compound & system & theory & remark & result \\
\hline
elementary step HCOOH* → COOH* + H* on CO-covered Rh(211) with 9.4 preadsorbed CO per nm² & 1.07 nm² cell & harmonic transition-state theory on optB88-vdW//rev-vdW-DF2 & the same calculation in rev-vdW-DF2 missed its lab check on clean surfaces' barriers; the barrier may be too high, as the path starts above the reactants' lowest state & decadic logarithm of the forward rate coefficient in s⁻¹ at 200 °C 2.4; decadic logarithm of the forward rate coefficient in s⁻¹ at 300 °C 4.1; decadic logarithm of the forward rate coefficient in s⁻¹ at 400 °C 5.4 \\
AlH2I* → AlH2* + I* over the clean Al-terminated D023-ZrAl3(110) surface & - & harmonic transition-state theory on RPBE//rev-vdW-DF2 & - & decadic logarithm of the forward rate coefficient in s⁻¹ at 200 °C 10.9; decadic logarithm of the forward rate coefficient in s⁻¹ at 300 °C 11.3; decadic logarithm of the forward rate coefficient in s⁻¹ at 400 °C 11.5; log₁₀(k_−1/s⁻¹), reverse step, per site with θ = 1 for each reacting adsorbate, T = 300 °C 11.0; log10 of the reaction probability per gas-surface collision at 300 °C 0.0 \\